DFT results

r²SCAN gives monoclinic Cu2H3F6 (C2/c) an atomic volume of 11.7 Å³ per atom.
r²SCAN gives rhombohedral Mn2YSi (R3m) an atomic volume of 18.5 Å³ per atom.
r²SCAN gives InGaTeO6 (P-31c) an atomic volume of 11.4 Å³ per atom.
r²SCAN predicts that monoclinic GaAgLa (C2/m) has an atomic volume of 23.9 Å³ per atom.
r²SCAN gives tetragonal Ag2PdY3 (P4/mmm) an atomic volume of 23.0 Å³ per atom.
r²SCAN predicts that monoclinic Zr2HfYP4 (P2/m) has an atomic volume of 19.2 Å³ per atom.
r²SCAN predicts that CoRuZnGe (F-43m) has an atomic volume of 12.6 Å³ per atom.
r²SCAN gives orthorhombic Al4Au3Np2Si2 (Cmmm) an atomic volume of 19.5 Å³ per atom.